Formula & Symmetry & Case & Theory & Remark & Result & experiment \\
\hline
MnCoNi6 & P4/mmm & +1.6% biaxial strain in the (001) plane & DFT (PBEsol) & - & lattice constant a 3.540 Å; length of lattice vector c 6.879 Å; ρ 8.976 g/cm³; mean nearest-neighbour distance 2.454 Å; shortest Ni nearest-neighbour distance 2.440 Å; distance from Ni to its farthest first-shell neighbor 2.503 Å & - \\
PdBi & P6$_3$/mmc, hexagonal & - & vdW-DF-cx & - & calculated bandgap energy 0.00 eV & PdBi (orthorhombic, Cmc21): band gap = 0 eV (a metal, no gap) \\
In2GaTl2Sb5 & Imm2 & - & MACE-MPA-0 (machine-learned potential) & - & modulus of rigidity (Hill average) 15.79 GPa; E$_{VRH}$ 41.95 GPa; Poisson's ratio (Voigt–Reuss–Hill average) 0.328; polycrystalline longitudinal elastic wave velocity v$_l$ 3.166 km/s; v$_t$ (polycrystal) 1.601 km/s; θ$_D$ from elastic constants 162.6 K & - \\
Co$_4$Al$_3$Fe & Im$\bar{3}$m, cubic & - & PW91 & - & density of states N(E) averaged over approximately E$_F$ ± 0.2 eV 0.379 states/eV per atom; spin polarization P close to the Fermi level 91.32 %; maximum site-projected spin moment 2.680 Bohr magnetons & - \\
BaTaAsO$_2$ & P4/mmm, tetragonal & - & DFT (PBEsol) & without LO-TO splitting & highest phonon wavenumber at q = 0 (without LO–TO splitting) 354 1/cm & - \\
In$_5$AlAs$_6$ & P3m1, trigonal & - & DFT (PBE) & - & V/N 28.5 Å³ per atom & - \\
TmFe2In & #225 & - & DFT (PBEsol) & - & density of states N(E) averaged over approximately E$_F$ ± 0.2 eV 2.260 states/eV per atom; mean Fermi speed 1.491 10⁵ m/s; spin polarization P close to the Fermi level -73.92 %; modulus of rigidity (Hill average) 36.44 GPa; E$_{VRH}$ 96.30 GPa; elastic constant C$_{11}$ 123.4 GPa & - \\
ordered Sn$_{0.125}$Si$_{0.375}$Ge$_{0.5}$ & P$\bar{4}$3m, cubic & ε$_{biax}$ = +2% in the (001) plane & MACE-MPA-0 (machine-learned potential) & without LO-TO splitting & highest phonon wavenumber at q = 0 (without LO–TO splitting) 290 1/cm & - \\